First-principles data

gaseous Fe(CO)3(SMe2), name: tricarbonyl(dimethyl sulfide)iron by ωB97M-V//ωB97X-D3(BJ) (remark: a ground state's spin is unsure) => E(cation, optimized) − E(cation, neutral geometry) -0.62 eV
quartz (O2Si) (P3_221), N(O)–Na(i) complex, charge +1, C1 symmetry, local vibrational mode: the 2nd highest of 2, an asymmetric Si-N-Si stretch, in a phonon gap by r2SCAN (remark: its lab check passed, but had no case like this) => ν_harm 999 1/cm, localised-mode wavenumber in the harmonic approximation for ¹⁵N rather than ¹⁴N on the defect's N site 982 1/cm, harmonic vibrational wavenumber after ¹⁶O → ¹⁸O isotopic substitution of one O atom near the defect 974 1/cm
4H-CSi, Ni(i), lowest-energy structure taken separately for each charge by HSE06 (remark: not checked against measurements) => lowest of the three principal elastic dipole components, charge +1, Fermi level pinned to the VBM (positive = lattice dilation) 10.6 eV, intermediate principal value of the force dipole tensor (elastic dipole, positive for dilation of the crystal) in the +1 charge state, E_F at the valence band top 14.5 eV, P_1 in the +1 charge state for E_F = E_v (elastic dipole principal values ordered P_1 ≥ P_2 ≥ P_3, positive for dilatation of the crystal) 15.9 eV
polar orthorhombic (Pca21) Hf0.5Zr0.5O2 with Gd on 6.25% of the cation sites and compensating vacancies on 1.56% of the O sites, (111) film at +2% biaxial strain, one quasi-random Hf15Zr15Gd2O63 cell, uniform polarization reversal with oxygen crossing the cation planes, through Pbcm by HSE06 on r2SCAN+rVV10 geometries (remark: not checked against measurements) => ferroelectric switching energy barrier 182.3 meV per formula unit